Task: estimate the PBEsol + Landauer transport result for interstitial C at the hcp Ru (12 -10 -2 3)/(-4 -6 10 13) asymmetric 53° boundary (123 sites prescreened with a machine-learned potential, this one at rank 104 from the most stable, 0.77 solute atoms per square nanometre) (remark: the same calculation in r2SCAN missed its lab check on pure metals' clean boundaries).
Answer: change in specific resistance relative to the clean grain boundary -0.017 fΩ m², specific resistance 0.770 fΩ m², ⟨R⟩ from the (12 -10 -2 3) grain side 51.2 %, ⟨R⟩ from the (-4 -6 10 13) grain side 58.5 % and area-normalized Landauer conductance 0.7124 ×10¹⁵ S/m²

Task: estimate the PBEsol + Landauer transport result for the tungsten-containing Σ = 3 (110) twist boundary in body-centred cubic Mo (substitutional at Mo site, 2.37 solute atoms/nm²) (remark: the same calculation in r2SCAN missed its lab check on pure metals' clean boundaries; the solute hardly binds there; the solute's site lies off the boundary plane; may not be converged).
Answer: change in specific resistance relative to the clean grain boundary 0.005 fΩ m², specific resistance 0.746 fΩ m², mean electron reflection probability 47.2 % and area-normalized Landauer conductance 0.6327 ×10¹⁵ S/m²

Task: estimate the r2SCAN + Landauer transport result for Ta at the Σ9 (221)[1-10] symmetric tilt boundary in face-centred cubic Cu (substitutional at Cu site, 1.3 solute atoms/nm²) (remark: this method missed its lab check on pure metals' clean boundaries; may not be converged).
Answer: change in specific resistance relative to the clean grain boundary 0.22 fΩ m², specific resistance 0.470 fΩ m², mean electron reflection probability 34.9 % and area-normalized Landauer conductance 0.7419 ×10¹⁵ S/m²

Q: What does PBEsol + Landauer transport give for Mo substituting for Ru at the Σ5 (310)[001] symmetric tilt grain boundary in CsCl-type RuAl (3.55 solute atoms per nm²) (remark: the same calculation in r2SCAN missed its lab check on pure metals' clean boundaries; may not be converged)?
A: The change in specific resistance relative to the clean grain boundary is 0.42 fΩ m², the specific resistance is 2.66 fΩ m², the mean electron reflection probability is 77.7 % and the area-normalized Landauer conductance is 0.2922 ×10¹⁵ S/m².

Q: What does r2SCAN + Landauer transport give for B at the Σ7 (321) symmetric tilt boundary with a [-111] tilt axis in fcc rhodium (interstitial site, solute coverage 1.23 atoms/nm²) (remark: this method missed its lab check on pure metals' clean boundaries; may not be converged)?
A: The change in specific resistance relative to the clean grain boundary is -0.008 fΩ m², the specific resistance is 0.495 fΩ m², the mean electron reflection probability is 53.4 % and the area-normalized Landauer conductance is 1.077 ×10¹⁵ S/m².